{"formula": "AgAuIn₄Sn₄", "sg": "#5", "case": "(010) plane strained biaxially by +2.4%, remaining dimensions unchanged", "xc": "GGA-PBE", "remark": "doubtful", "density of states within about 0.2 eV of the Fermi energy [states/eV per atom]": 0.471}
{"formula": "N₂TiZr", "sg": "#187", "xc": "PW91", "density of states within about 0.2 eV of the Fermi energy [states/eV per atom]": 0.295, "mean magnitude of the group velocity on the Fermi surface [10⁵ m/s]": 4.093}
{"formula": "SrYPt4C4", "sg": "F222", "xc": "rSCAN", "density of states within about 0.2 eV of the Fermi energy [states/eV per atom]": 0.423}
{"formula": "N₂PbV", "sg": "#166", "case": "pressurized to 8 GPa", "xc": "RPBE", "remark": "doubtful", "density of states within about 0.2 eV of the Fermi energy [states/eV per atom]": 0.358}
{"formula": "NiP₄Pb₃", "sg": "#121", "case": "pressurized to 4 GPa", "xc": "SCAN", "density of states within about 0.2 eV of the Fermi energy [states/eV per atom]": 0.207}
{"formula": "MoPdTe₄", "sg": "#164", "case": "pressurized to 2 GPa", "xc": "r²SCAN", "density of states within about 0.2 eV of the Fermi energy [states/eV per atom]": 0.539}
{"formula": "Al₂Ni₃", "sg": "#123", "case": "biaxially strained by +1.5% in the (001) plane", "xc": "GGA-PBE", "density of states within about 0.2 eV of the Fermi energy [states/eV per atom]": 0.702, "spin polarization ratio near the Fermi energy [%]": -11.16}
{"formula": "Hf2ZrNb2N5", "sg": "Immm", "case": "+0.75% biaxial strain in the (001) plane", "xc": "GGA-PBE", "remark": "doubtful: the k-mesh, or the interpolation on it, may be too coarse", "density of states within about 0.2 eV of the Fermi energy [states/eV per atom]": 0.452}